Simulation summary

formula & system & functional & remark & result \\
\hline
the reaction (Cp)* → cyclo[CCHCHCHCH]* + H* on Co/Si-terminated CoSi(100) & - & harmonic transition-state theory on r2SCAN+rVV10//rev-vdW-DF2 & the same calculation in rev-vdW-DF2 missed its lab check on barriers; the barrier may be too low, as DFT didn't follow the whole path; the slab's lower magnetic state isn't used & log10 of the forward rate coefficient in s⁻¹ at 200 °C 3.4; log10 of the forward rate coefficient in s⁻¹ at 300 °C 5.1; log10 of the forward rate coefficient in s⁻¹ at 400 °C 6.2; base-10 logarithm of the per-site reverse rate constant in s⁻¹ at 300 °C and unit coverages 7.0 \\
cleavage of adsorbed cyclo[CH(SiI3)CHCHCHCH] into adsorbed cyclopentadienyl and adsorbed SiI3 on the mixed Ni/Si-terminated NiSi(111) surface & - & harmonic transition-state theory on rev-vdW-DF2 & this method missed its lab check on barriers & log10 of the forward rate coefficient in s⁻¹ at 200 °C 7.1; log10 of the forward rate coefficient in s⁻¹ at 300 °C 8.2; log10 of the forward rate coefficient in s⁻¹ at 400 °C 8.9; base-10 logarithm of the per-site reverse rate constant in s⁻¹ at 300 °C and unit coverages -2.5; log10 of the reaction probability per gas-surface collision at 300 °C 0.0 \\
surface decomposition of SiF3N(CH3)2* to SiF2N(CH3)2* + F* on the Si termination of TaSi2(10-12) & - & harmonic transition-state theory on rev-vdW-DF2 & this method missed its lab check on barriers; DFT didn't follow the whole path & log10 of the forward rate coefficient in s⁻¹ at 200 °C 5.9; log10 of the forward rate coefficient in s⁻¹ at 300 °C 6.8; log10 of the forward rate coefficient in s⁻¹ at 400 °C 7.5; base-10 logarithm of the per-site reverse rate constant in s⁻¹ at 300 °C and unit coverages 0.8; log10 of the reaction probability per gas-surface collision at 300 °C -5.9 \\
fragmentation of adsorbed SiCl2SiCl3 into SiCl3 and SiCl2 adspecies on Si-terminated t-MoSi2(112) & - & harmonic transition-state theory on RPBE//rev-vdW-DF2 & only an estimate, as no saddle converged & log10 of the forward rate coefficient in s⁻¹ at 200 °C 1.7; log10 of the forward rate coefficient in s⁻¹ at 300 °C 3.5; log10 of the forward rate coefficient in s⁻¹ at 400 °C 4.8; base-10 logarithm of the per-site reverse rate constant in s⁻¹ at 300 °C and unit coverages 0.5 \\
the reaction HCHO* → CH2* + O* on Si-terminated MnP-type RhSi(011) (axes b < a < c) & - & harmonic transition-state theory on r2SCAN+rVV10//rev-vdW-DF2 & the same calculation in rev-vdW-DF2 missed its lab check on barriers & log10 of the forward rate coefficient in s⁻¹ at 200 °C -0.5; log10 of the forward rate coefficient in s⁻¹ at 300 °C 1.9; log10 of the forward rate coefficient in s⁻¹ at 400 °C 3.6; base-10 logarithm of the per-site reverse rate constant in s⁻¹ at 300 °C and unit coverages 4.6; log10 of the reaction probability per gas-surface collision at 300 °C -0.2 \\
surface decomposition of SiF3* to SiF2* + F* on the Si termination of CoSi2(111) & - & harmonic transition-state theory on optB88-vdW//rev-vdW-DF2 & the same calculation in rev-vdW-DF2 missed its lab check on barriers & log10 of the forward rate coefficient in s⁻¹ at 200 °C 5.2; log10 of the forward rate coefficient in s⁻¹ at 300 °C 6.5; log10 of the forward rate coefficient in s⁻¹ at 400 °C 7.4; base-10 logarithm of the per-site reverse rate constant in s⁻¹ at 300 °C and unit coverages 11.2 \\
the reaction CoH(PF3)* → CoH* + PF3* on Co(0001) & - & harmonic transition-state theory on rev-vdW-DF2 & this method missed its lab check on barriers; a ligand is bound by another atom than usual & log10 of the forward rate coefficient in s⁻¹ at 200 °C 7.6; log10 of the forward rate coefficient in s⁻¹ at 300 °C 8.5; log10 of the forward rate coefficient in s⁻¹ at 400 °C 9.2 \\
reaction (Cp)* → CHCHCHCHCH* on Rh(111) precovered with 3.0 I per nm² & slab cell with a surface area of 1.01 nm² & harmonic transition-state theory on rev-vdW-DF2 & this method missed its lab check on clean surfaces' barriers & log10 of the forward rate coefficient in s⁻¹ at 200 °C 0.5; log10 of the forward rate coefficient in s⁻¹ at 300 °C 2.7; log10 of the forward rate coefficient in s⁻¹ at 400 °C 4.3; base-10 logarithm of the reverse reaction rate constant in s⁻¹ at 300 °C 6.6 \\
reaction Ir(EtCp)(cod)* → Ir(cyclo[C(CHCH3)CHCHCHCH])(cod)* + H* on Ir(111) precovered with 3.7 NH per nm² & 1.61 nm² cell, cod: 1,5-cyclooctadiene & harmonic transition-state theory on optB88-vdW//rev-vdW-DF2 & the same calculation in rev-vdW-DF2 missed its lab check on clean surfaces' barriers; the search may have missed a lower arrangement of the layer; may be too fast, as any rise to the separated fragments isn't counted & log10 of the forward rate coefficient in s⁻¹ at 200 °C 2.1; log10 of the forward rate coefficient in s⁻¹ at 300 °C 4.0; log10 of the forward rate coefficient in s⁻¹ at 400 °C 5.4 \\
reaction H2* → 2 H* on Al/Ni-terminated NiAl(110) precovered with 8.5 O per nm² & slab cell with a surface area of 0.94 nm² & harmonic transition-state theory on RPBE//rev-vdW-DF2 & - & log10 of the forward rate coefficient in s⁻¹ at 200 °C 5.8; log10 of the forward rate coefficient in s⁻¹ at 300 °C 6.6; log10 of the forward rate coefficient in s⁻¹ at 400 °C 7.2; base-10 logarithm of the per-site reverse rate constant in s⁻¹ at 300 °C and unit coverages 12.5; log10 of the probability of reaction per impinging gas molecule at 300 °C, provided the layer does not block it -6.5 \\
surface reaction Mo(NH)Cl2(ads) + H(ads) → Mo(NH)Cl(ads) + HCl(ads) on Mo/N-terminated β-Mo2N(001) & - & harmonic transition-state theory on RPBE//rev-vdW-DF2 & the saddle is only one stage's, and another may be higher; DFT didn't follow the whole path & log10 of the forward rate constant in s⁻¹ at 200 °C, per site at unit coverages -13.3; log10 of the forward rate constant in s⁻¹ at 300 °C, per site at unit coverages -8.7; log10 of the forward rate constant in s⁻¹ at 400 °C, per site at unit coverages -5.5; base-10 logarithm of the per-site reverse rate constant in s⁻¹ at 300 °C and unit coverages 3.3 \\
reaction Mo(PhEt)2* → Mo(cyclo[C(CHCH3)CHCHCHCHCH])(PhEt)* + H* on Mo(110) precovered with 1.1 PhEt per nm² & 1.75 nm² cell, PhEt: ethylbenzene & harmonic transition-state theory on optB88-vdW//rev-vdW-DF2 & the same calculation in rev-vdW-DF2 missed its lab check on clean surfaces' barriers; may be too fast, as any rise to the separated fragments isn't counted & log10 of the forward rate coefficient in s⁻¹ at 200 °C 11.1; log10 of the forward rate coefficient in s⁻¹ at 300 °C 11.4; log10 of the forward rate coefficient in s⁻¹ at 400 °C 11.7 \\
reaction Ru(Me-amd)* + O* → Ru(CH3NC(CH3)NCH2)* + OH* on Ru(10-11) & Me-amd: N,N'-dimethylacetamidinate & harmonic transition-state theory on r2SCAN+rVV10//rev-vdW-DF2 & the same calculation in rev-vdW-DF2 missed its lab check on barriers & log10 of the forward rate constant in s⁻¹ at 200 °C, per site at unit coverages -2.8; log10 of the forward rate constant in s⁻¹ at 300 °C, per site at unit coverages -0.2; log10 of the forward rate constant in s⁻¹ at 400 °C, per site at unit coverages 1.7; base-10 logarithm of the per-site reverse rate constant in s⁻¹ at 300 °C and unit coverages 1.1 \\
elementary step SiHOH* → OH* + SiH* on the Ru/Si-terminated (110) surface of RuSi in the CsCl structure type & - & harmonic transition-state theory on RPBE//rev-vdW-DF2 & - & log10 of the forward rate coefficient in s⁻¹ at 200 °C -0.7; log10 of the forward rate coefficient in s⁻¹ at 300 °C 1.6; log10 of the forward rate coefficient in s⁻¹ at 400 °C 3.2; base-10 logarithm of the per-site reverse rate constant in s⁻¹ at 300 °C and unit coverages 8.7 \\
*SiH2Cl2 → *SiHCl2 + *H on t-WSi2(112) (tetragonal phase, Si-terminated) & - & harmonic transition-state theory on optB88-vdW//rev-vdW-DF2 & the same calculation in rev-vdW-DF2 missed its lab check on barriers & log10 of the forward rate coefficient in s⁻¹ at 200 °C 9.2; log10 of the forward rate coefficient in s⁻¹ at 300 °C 9.6; log10 of the forward rate coefficient in s⁻¹ at 400 °C 9.9; base-10 logarithm of the per-site reverse rate constant in s⁻¹ at 300 °C and unit coverages -0.5; log10 of the reaction probability per gas-surface collision at 300 °C -2.4 \\
surface decomposition of SiIN(CH3)2* to SiN(CH3)2* + I* on the Si termination of NbSi2(10-12) & - & harmonic transition-state theory on RPBE//rev-vdW-DF2 & - & log10 of the forward rate coefficient in s⁻¹ at 200 °C 10.5; log10 of the forward rate coefficient in s⁻¹ at 300 °C 11.0; log10 of the forward rate coefficient in s⁻¹ at 400 °C 11.3; base-10 logarithm of the per-site reverse rate constant in s⁻¹ at 300 °C and unit coverages 2.2 \\
elementary reaction TaNCl2* + H* → TaNCl* + HCl* on ε-TaN(10-11) with N termination & - & harmonic transition-state theory on r2SCAN+rVV10//rev-vdW-DF2 & the same calculation in rev-vdW-DF2 missed its lab check on barriers; only an estimate, as no saddle converged; a reactant or product has no intact minimum & log10 of the forward rate constant in s⁻¹ at 200 °C, per site at unit coverages -31.8; log10 of the forward rate constant in s⁻¹ at 300 °C, per site at unit coverages -24.0; log10 of the forward rate constant in s⁻¹ at 400 °C, per site at unit coverages -18.5 \\
surface reaction CH3N(CH2)CH3_ads → CH3N(CH2)CH2_ads + H_ads on IrAl(110), Al/Ir termination & - & harmonic transition-state theory on rev-vdW-DF2 & this method missed its lab check on barriers & log10 of the forward rate coefficient in s⁻¹ at 200 °C 8.1; log10 of the forward rate coefficient in s⁻¹ at 300 °C 8.8; log10 of the forward rate coefficient in s⁻¹ at 400 °C 9.4; base-10 logarithm of the per-site reverse rate constant in s⁻¹ at 300 °C and unit coverages 3.5 \\
the reaction Ti(Cp)* → Ti(cyclo[CCHCHCHCH])* + H* on Si-terminated C54-TiSi2(111) & - & harmonic transition-state theory on r2SCAN+rVV10//rev-vdW-DF2 & the same calculation in rev-vdW-DF2 missed its lab check on barriers; the barrier may be too low, as DFT didn't follow the whole path & log10 of the forward rate coefficient in s⁻¹ at 200 °C -7.1; log10 of the forward rate coefficient in s⁻¹ at 300 °C -3.7; log10 of the forward rate coefficient in s⁻¹ at 400 °C -1.3; base-10 logarithm of the per-site reverse rate constant in s⁻¹ at 300 °C and unit coverages 1.5 \\
CH3NCCH2_ad → CH2CNCH2_ad + H_ad on IrSi (011) (Si-terminated, axes b < a < c) & - & harmonic transition-state theory on optB88-vdW//rev-vdW-DF2 & the same calculation in rev-vdW-DF2 missed its lab check on barriers & log10 of the forward rate coefficient in s⁻¹ at 200 °C -0.4; log10 of the forward rate coefficient in s⁻¹ at 300 °C 1.9; log10 of the forward rate coefficient in s⁻¹ at 400 °C 3.5; base-10 logarithm of the per-site reverse rate constant in s⁻¹ at 300 °C and unit coverages 8.0; log10 of the reaction probability per gas-surface collision at 300 °C 0.0 \\
dissociation of adsorbed Al(CH3)2ClI into adsorbed Al(CH3)2I and an adsorbed Cl atom on Al-terminated γ-TiAl(110) & - & harmonic transition-state theory on r2SCAN+rVV10//rev-vdW-DF2 & the same calculation in rev-vdW-DF2 missed its lab check on barriers; a lower path, on which other bonds change too, may exist; the slab's lower magnetic state isn't used; a reactant or product has no intact minimum; further bonds break past the saddle & log10 of the forward rate coefficient in s⁻¹ at 200 °C 3.5; log10 of the forward rate coefficient in s⁻¹ at 300 °C 5.2; log10 of the forward rate coefficient in s⁻¹ at 400 °C 6.4 \\
surface decomposition of SiF2CH3* to SiFCH3* + F* on the Si termination of NiSi2(111) & - & harmonic transition-state theory on rev-vdW-DF2 & this method missed its lab check on barriers & log10 of the forward rate coefficient in s⁻¹ at 200 °C 2.5; log10 of the forward rate coefficient in s⁻¹ at 300 °C 4.2; log10 of the forward rate coefficient in s⁻¹ at 400 °C 5.4; base-10 logarithm of the per-site reverse rate constant in s⁻¹ at 300 °C and unit coverages 7.0 \\
reaction AlH(hfac)* → AlH* + hfac* on Al-terminated θ-CuAl2(001) & hfac: hexafluoroacetylacetonate & harmonic transition-state theory on rev-vdW-DF2 & this method missed its lab check on barriers; the barrier may be too low, as DFT didn't follow the whole path; DFT didn't follow the whole path & log10 of the forward rate coefficient in s⁻¹ at 200 °C 0.3; log10 of the forward rate coefficient in s⁻¹ at 300 °C 2.6; log10 of the forward rate coefficient in s⁻¹ at 400 °C 4.3 \\
decomposition of adsorbed CH3C(CH3)CH3 to adsorbed CH3CCH3 and adsorbed CH3 on N/Ti-terminated TiN(100) & - & harmonic transition-state theory on optB88-vdW//rev-vdW-DF2 & the same calculation in rev-vdW-DF2 missed its lab check on barriers & log10 of the forward rate coefficient in s⁻¹ at 200 °C -7.4; log10 of the forward rate coefficient in s⁻¹ at 300 °C -3.8; log10 of the forward rate coefficient in s⁻¹ at 400 °C -1.2; base-10 logarithm of the per-site reverse rate constant in s⁻¹ at 300 °C and unit coverages 6.8 \\